When SrLaCuOsO₆ (P1, #1) is calculated with r2SCAN, the electron effective mass m* is 5.60 m_e. We ran r2SCAN+rVV10 on Tl₂Y₂TiS₆ (C2/m, #12) and found that its electron effective mass m* is 2.40 m_e. When NaTcF₅ (C2/c, #15) is calculated with r2SCAN, the electron effective mass m* is 1.70 m_e. We ran r2SCAN+rVV10 on scandium thiophosphate (P2₁/c, #14) and found that its electron effective mass m* is 2.30 m_e. We ran r2SCAN+rVV10 on HgCdCl₄ (C2/m, #12) and found that its electron effective mass m* is 0.44 m_e. We ran r2SCAN+rVV10 on C₁₀H₉Cl₂HgN₃ (P1̄, #2) and found that its electron effective mass m* is 1.50 m_e. We ran r2SCAN on LiS2 (P21/c) and found that its electron effective mass m* is 0.82 m_e. We ran r2SCAN on Li₂TlBi₃S₆ (C2/m, #12) and found that its electron effective mass m* is 0.25 m_e. When In3CrF6 (Fm-3m) is calculated with r2SCAN+U, the electron effective mass m* is 0.51 m_e. We ran r2SCAN+rVV10 on Tl₂Ag₂SnTe₄ (Fmm2, #42) and found that its electron effective mass m* is 0.24 m_e. When In2AlF9 (P321) is calculated with r2SCAN, the electron effective mass m* is 0.53 m_e. When TlS₂IO₈ (C2/m, #12) is calculated with r2SCAN, the electron effective mass m* is 1.60 m_e.